PBEsol+SOC gives trigonal Fe2 Ga2 S5 in P-3m1 (remark: not the ground state) a density of states within about 0.2 eV of the Fermi energy of 0.803 states/eV per atom, a highest spin moment of any atom of 3.243 μ_B and a magnitude of the largest atomic orbital magnetic moment of 0.107 μ_B.
HSE gives SrCaO2 in P-3m1 a theoretical min. direct gap of 4.790 eV.
r2SCAN+rVV10 predicts that monoclinic S5 Se1 Ti2 Zr1 in Cm has an E_f of -1.61 eV per atom.
GGA-PBEsol predicts that ZrNiSi in P-62m (on the lattice of ZrRuSi) has a density of states within about 0.2 eV of the Fermi energy of 0.495 states/eV per atom.
PET-MAD-S 1.6 (machine-learned potential) predicts that monoclinic Ge2 Si4 Ti2 W1 in C2/m has a lowest optical phonon frequency at Γ (imaginary shown as negative) of 123.8 cm⁻¹.
GGA-PBEsol predicts that orthorhombic Co6 Sc1 Zr5 in Immm (ferromagnetic configuration) has a density of states within about 0.4 eV of the Fermi energy of 0.997 states/eV per atom, a spin polarization ratio near the Fermi energy of -2.06 % and a highest spin moment of any atom of 0.456 μ_B.
MACE-MPA-0 (machine-learned potential) predicts that V8Re in I4/mmm has a bulk modulus B of 212 GPa.
DFT-LDA gives cubic O1 Sc3 Ti1 in Pm-3m (in the Sc3SnO lattice) a net spin moment of 0.00 μ_B/atom.
PET-OMat-S (machine-learned potential) gives orthorhombic Ge1 Mo2 Nb4 Si3 in Immm an E_f of -0.48 eV per atom.
DFT-LDA gives tetragonal Ba2 Se3 Sr2 Te1 in I4/mmm (at 2 GPa) a CBM effective mass of 0.33 m0.
HSE gives cubic Nb3 S1 in Pm-3n an E_f of -0.25 eV per atom.
r²SCAN gives hexagonal C2 In1 Mg1 Ta4 in P-6m2 a density of states within about 0.2 eV of the Fermi energy of 0.389 states/eV per atom.
GGA-PBEsol predicts that tetragonal Hf1 Ni1 Ru1 Ti1 in P4mm has a density of states within about 0.2 eV of the Fermi energy of 0.831 states/eV per atom and an average Fermi velocity of 3.310 10⁵ m/s.
HSE12 gives hexagonal Al1 B2 in P6/mmm (-1% axial strain in the [1-100] direction) a density of states within about 0.2 eV of the Fermi energy of 0.102 states/eV per atom, an E_strained − E_unstrained of 1.638 meV atom⁻¹ and a uniaxial stress (+ tensile, − compressive) of -5.913 GPa.
GGA-PBEsol predicts that tetragonal As1 K1 Sr1 in P4/nmm has a lowest optical phonon frequency at Γ (imaginary shown as negative) of 21.17 cm⁻¹, a strong-absorption onset (α = 10 μm⁻¹) of 1.896 eV, a reflectance R at λ = 589 nm of 30.07 %, a RI at 589 nm of 3.285, an absorption index k at 589 nm of 0.654 and a RI at 193 nm of 0.900.
r2SCAN+D3(BJ) predicts that ZrAs2O6F2 in P-3m1 (-2.4% uniaxial strain along [0001]) (remark: doubtful: it relaxed to a cell whose proportions differ from the given one's by over 8%) has an atomic volume of 14.3 Å^3/atom.
r²SCAN predicts that rhombohedral Ir3 Sn4 in R-3m has an a-axis length of 4.175 angstrom, a c of 28.36 angstrom, a density ρ of 12.23 g/cm3 and an average nearest-neighbour interatomic distance of 2.683 angstrom.
GGA-PBEsol gives rhombohedral Al1 Ga4 In2 Sb7 in R3m (+1.5% equibiaxial strain in (11-20)) a theoretical band gap E_g of 0.00 eV.
HSE gives cubic Cs3 H1 O4 S1 in P-43m (ε = +2% along [111], all other strain components zero) a CBM effective mass of 0.55 m0.
vdW-DF-cx gives TiCr2NbO8 in C222 (at 4.5 GPa) a theoretical band gap E_g of 0.00 eV.
MS-PBEl gives MoP2 in P6/mmm a density of states within about 0.2 eV of the Fermi energy of 0.604 states/eV per atom.
r2SCAN+rVV10 predicts that monoclinic Ni4 Y3 Zn2 in C2/m has an E_f of -0.30 eV per atom.
HSE predicts that cubic Cd1 F6 Mg1 Rb2 in Fm-3m (+1% equibiaxial strain in (001)) (remark: doubtful: two programs disagree under PBEsol) has a directional harmonic mean hole mass ⟨1/m_h*⟩⁻¹ of 7.609 m0.
r²SCAN gives orthorhombic Ag1 Sb1 Tl2 in Amm2 an atomic volume of 29.2 Å^3/atom.
r2SCAN+rVV10 predicts that K2CrSe2 in Ibam (remark: not the ground state; doubtful: it includes the strain energy of another functional's geometry) has an E_f of -1.05 eV per atom.
r²SCAN gives MgBe3Se4 in P-43m a C44 of 46.57 GPa, a ν_H of 0.274, a longitudinal sound speed in the polycrystalline material of 5.554 km/s, a shear sound speed (polycrystalline) of 3.097 km/s and a Debye temperature from elastic constants of 381.9 K.
HSEsol gives monoclinic Li2 Rb1 Se1 Te1 Tl1 in Pm a theoretical min. direct gap of 2.150 eV.
r2SCAN0 gives trigonal Pt2 S7 Se3 Zr3 in P3m1 a theoretical band gap E_g of 1.53 eV.
r²SCAN gives tetragonal As1 In4 P1 Sb2 in I-4 (+0.75% [001]/[110] shear strain) an E_strained − E_unstrained of 0.194 meV atom⁻¹ and a shear stress σ_s of 0.267 GPa.
PBEsol+DMFT predicts that tetragonal P1 Pd2 Sn1 Sr1 in I4mm (+1.2% equibiaxial strain in (001)) has a theoretical band gap E_g of 0.00 eV.
GGA-PBEsol predicts that tetragonal Sn1 Ti6 Zn1 in P4/mmm (+1.5% equibiaxial strain in (001)) has an atomic volume of 16.6 Å^3/atom.
N12 predicts that Co3PdNi2 in P3m1 has a theoretical band gap E_g of 0.00 eV.